Simulation summary

ordered Sc<sub>0.6</sub>Ga<sub>0.2</sub>Al<sub>0.2</sub>N in R3m, -3% [0001] uniaxial strain | r²SCAN | a-axis length 3.338 Å | c 39.86 Å | density ρ 3.906 g/cc | avg. NN distance r<sub>NN</sub> 1.988 Å | shortest center-to-vertex distance in the N coordination polyhedron 1.860 Å | largest N–ligand distance in the first coordination shell 2.085 Å
Te<sub>3</sub>SeO<sub>8</sub> in Pm | HSE06+D3(BJ) | computed VBM–CBM gap 4.70 eV
CuCd2InS4 in I-42m | SevenNet-0 (machine-learned potential) | lowest optical-branch frequency at the BZ center (negative for an imaginary mode) 56.85 1/cm
Nb<sub>2</sub>O<sub>5</sub> in C2/m, +1.6% [100] uniaxial strain | r²SCAN (remark: without LO-TO splitting) | ω<sub>max</sub>(Γ) 967 1/cm [measured: unstrained Nb2O5 (N, C2/m): highest zone-centre phonon 995 cm⁻¹ (298 K)]